Computed values

CuGaO2 (copper gallium oxide) (space group C2), C2 order; r2SCAN (remark: doubtful: the average over energy may be far from the value at the Fermi level itself, and can even change the other way); density of states within about 0.4 eV of the Fermi level: 0.291 states/eV per atom
UGa (space group P-6m2); PBEsol+SOC; density of states within about 0.4 eV of the Fermi level: 1.947 states/eV per atom; energy relative to the Cmmm structure: -204.7 meV/atom
BaNbSb2O8 (space group P-3m1), on the lattice of BaNbP2O8; MS-B86bl; density of states within about 0.4 eV of the Fermi level: 0.239 states/eV per atom
Ti2NbSnS8 (space group P2/m); r2SCAN+D3(BJ); density of states within about 0.4 eV of the Fermi level: 0.318 states/eV per atom; shear modulus (Hill average): 28.08 GPa; Young's modulus (Hill average): 68.78 GPa; Poisson's ratio (Hill average): 0.225
Nb2AlGa (space group P2/c); r2SCAN; density of states within about 0.4 eV of the Fermi level: 0.337 states/eV per atom
Mn3GaVSe8 (space group R3m); rMS-RPBEl (remark: doubtful); density of states within about 0.4 eV of the Fermi level: 0.286 states/eV per atom; spin polarisation near the Fermi level: 45.51 %; largest spin moment on one atom: 2.908 μB
VWMoPd (space group I4mm); r2SCAN+SOC; density of states within about 0.4 eV of the Fermi level: 0.670 states/eV per atom
TaSn3S4Te4 (space group Pm); rev-vdW-DF2; density of states within about 0.4 eV of the Fermi level: 0.339 states/eV per atom
MoPdSe4 (space group P21/c); r2SCAN; density of states within about 0.4 eV of the Fermi level: 0.569 states/eV per atom; shear modulus (Hill average): 53.92 GPa; Young's modulus (Hill average): 138.4 GPa; Poisson's ratio (Hill average): 0.284; longitudinal speed of sound in a polycrystal: 4.945 km/s; transverse speed of sound in a polycrystal: 2.717 km/s
CrPd2 (space group Fmmm); rMGGAC; density of states within about 0.4 eV of the Fermi level: 0.731 states/eV per atom; largest spin moment on one atom: 3.216 μB
Ir2Ga5 (space group C2/c); HSE06; density of states within about 0.4 eV of the Fermi level: 0.134 states/eV per atom
LaCuN3 (space group R-3m); AM05; density of states within about 0.4 eV of the Fermi level: 0.712 states/eV per atom
TaNbNi2Si2 (space group Pmn21), at 12 GPa; vdW-DF-cx; density of states within about 0.4 eV of the Fermi level: 0.564 states/eV per atom
spinel ZnTi2O4, +2% biaxial strain in the (111) plane; GFN1-xTB (tight binding); density of states within about 0.4 eV of the Fermi level: 1.309 states/eV per atom; energy relative to the unstrained cell: 3.534 meV/atom; mean in-plane stress, positive in tension: 2.321 GPa
Li3NpSe4 (space group Fmmm); PBEsol+U; density of states within about 0.4 eV of the Fermi level: 0.373 states/eV per atom; spin polarisation near the Fermi level: 34.75 %; largest spin moment on one atom: 3.022 μB
Ti6Nb3FeRu2 (space group Cmmm), -1.5% uniaxial strain along [100]; r2SCAN+SOC; density of states within about 0.4 eV of the Fermi level: 0.793 states/eV per atom
Co3GeSi (space group Cmcm), spins ferromagnetic; r2SCAN; density of states within about 0.4 eV of the Fermi level: 0.503 states/eV per atom; spin polarisation near the Fermi level: -20.84 %; largest spin moment on one atom: 0.930 μB
MnPd2Al4 (space group R-3m), no spin; HSE06; density of states within about 0.4 eV of the Fermi level: 0.386 states/eV per atom
CrAu2 (space group Pnma), at 3 GPa; TASK; density of states within about 0.4 eV of the Fermi level: 0.399 states/eV per atom; largest spin moment on one atom: 4.009 μB
VPt2 (space group I41/amd); PBEsol; density of states within about 0.4 eV of the Fermi level: 1.015 states/eV per atom
W2IrRh3Al2 (space group Cmmm); PBEsol; density of states within about 0.4 eV of the Fermi level: 0.352 states/eV per atom; shear modulus (Hill average): 158.8 GPa; Young's modulus (Hill average): 398.9 GPa; highest zone-centre vibration of the computed cell: 412.4 cm⁻¹; energy relative to the I4mm order: 0.074 meV/atom; Poisson's ratio (Hill average): 0.256
Y2Hf3ZrRh6 (space group I4mm); r2SCAN; density of states within about 0.4 eV of the Fermi level: 0.694 states/eV per atom
SnGe5 (space group P21/m), +1% biaxial strain in the (001) plane; HSE06; density of states within about 0.4 eV of the Fermi level: 0.028 states/eV per atom
Hg4Sn4S2Te5Se (space group P2/m); v2-sregTM; density of states within about 0.4 eV of the Fermi level: 0.343 states/eV per atom